ZrS2 (zirconium disulfide) (space group R-3m), at 1 GPa; PBEsol on HSE06 bands with spin–orbit coupling; electron mobility averaged over all directions at room temperature 64.58 cm²/Vs; μ_e in the basal plane at room temperature 72.46 cm²/Vs; μ_e,∥c (300 K) 48.81 cm²/Vs; μ_h (300 K, directional average) 28.29 cm²/Vs; hole mobility in the ab plane at room temperature 12.58 cm²/Vs; c-axis hole mobility at room temperature 59.70 cm²/Vs [experiment: ZrS2 (C6 (CdI2 type), P-3m1): electron mobility = 4.3 cm²/(V s) (single crystal, 1.1e+18 carriers per cm³, in the basal plane, 298 K, Hall mobility, n-type)]